First-principles data

According to PBEsol on HSE06 geometries, a defect pair of a C substitutional and an Au substitutional in silicon (charge 0, spin 1/2, about Cs symmetry, nucleus: C with 3 Si at 1.93 Å and 1 Au at 2.23 Å, part of the defect, 4.08 Å from the atom with the most spin) has a ¹³C Fermi contact term a of -2.19 MHz, a dipolar part of the ¹³C hyperfine interaction, (A∥ − A_iso)/2 of 2.01 MHz and a spin-up minus spin-down electron count in the atom's Voronoi cell of 0.019 electrons. At the hybrid DFT (HSE06) level, a defect pair of interstitial F and a substitutional B impurity at the C site in 4H-silicon carbide (space group P63mc) (4H polytype, charge +1, spin 1/2, on the quasi-cubic site of C, about Cs symmetry, nucleus: C with 4 Si at 1.87 to 1.92 Å, 3.15 Å from the atom with the most spin, mean of 2 alike) shows a ¹³C Fermi contact term a of 3.00 MHz, a dipolar part of the ¹³C hyperfine interaction, (A∥ − A_iso)/2 of 3.72 MHz, a spin-up minus spin-down electron count in the atom's Voronoi cell of 0.030 electrons, a s-orbital spin population in the atom's PAW sphere of 0.001 electrons and a l = 1 component of the spin population in the atom's PAW sphere of 0.018 electrons. At the hybrid DFT (HSE06) level, a defect pair of interstitial H and a native C interstitial in cubic carbon (space group Fd-3m) (charge 0, spin 1/2, about Cs symmetry, nucleus: C with 4 C at 1.41 to 1.58 Å, 1.41 Å from the atom with the most spin) shows a ¹³C Fermi contact term a of -26.1 MHz, a dipolar part of the ¹³C hyperfine interaction, (A∥ − A_iso)/2 of -1.45 MHz, a spin-up minus spin-down electron count in the atom's Voronoi cell of -0.002 electrons, a s-orbital spin population in the atom's PAW sphere of -0.004 electrons and a l = 1 component of the spin population in the atom's PAW sphere of -0.018 electrons. At the hybrid DFT (HSE06) level, a defect pair of a substitutional C impurity at the O site and a substitutional C impurity at the O site in low quartz (silicon dioxide) (charge +1, spin 1/2, about C1 symmetry, nucleus: C with 1 C at 1.30 Å and 2 Si at 1.82 to 1.88 Å, part of the defect, 1.3 Å from the atom with the most spin) (remark: this charge is never the stable one) shows a ¹³C Fermi contact term a of -16.3 MHz, a dipolar part of the ¹³C hyperfine interaction, (A∥ − A_iso)/2 of 24.6 MHz, a spin-up minus spin-down electron count in the atom's Voronoi cell of 0.220 electrons, a s-orbital spin population in the atom's PAW sphere of 0.001 electrons and a l = 1 component of the spin population in the atom's PAW sphere of 0.103 electrons. According to DD-PBE0 on HSE06 geometries, a defect pair of a substitutional C impurity at the N site and a substitutional B impurity at the Si site in β-silicon nitride (charge -1, spin 1/2, on the N site with 3 Si at a mean 1.73 Å, about Cs symmetry, nucleus: C with 1 B at 1.64 Å and 2 Si at 1.82 Å, part of the defect and with the most spin) has a ¹³C Fermi contact term a of 64.8 MHz, a dipolar part of the ¹³C hyperfine interaction, (A∥ − A_iso)/2 of 66.8 MHz and a spin-up minus spin-down electron count in the atom's Voronoi cell of 0.741 electrons.